{"formula": "Q³ α-cristobalite SiO2(101) surface (4.9 SiOH nm⁻²)", "case": "band of the bend of CH bonded to two C and O (mixed with the umbrella of CH3 bonded to C; 6 modes per cell) at the reacting site after the step O-H* + Hf(OiPr)4 → O-Hf(OiPr)3* + iPrOH, lateral cell size 1.6 nm²", "xc": "rev-vdW-DF2", "remark": "not checked against measurements; the product may have lower forms", "absolute IR intensity A per cell (E-field perpendicular to the surface) [km/mol]": 6.4}